Computed values

tetragonal rutile vanadium dioxide by PBEsol+SOC => N(E) within ~0.2 eV of E_F 0.516 states/eV per atom, largest local magnetic moment (spin contribution) 1.029 Bohr magnetons, max. abs. orbital moment on a single atom 0.024 Bohr magnetons
Zr2N2O in I4/mmm, +1% biaxial strain in the (100) plane by DFT-HSE06 => computed E_g (direct) 3.038 eV
tetragonal VNa₂AgSe₄ in I-42m by rSCAN (remark: doubtful: it includes the strain energy of another functional's geometry) => formation energy per atom -0.77 eV/atom
AlAsO4 in P21 by DFT-HSE06 => computed energy band gap 3.35 eV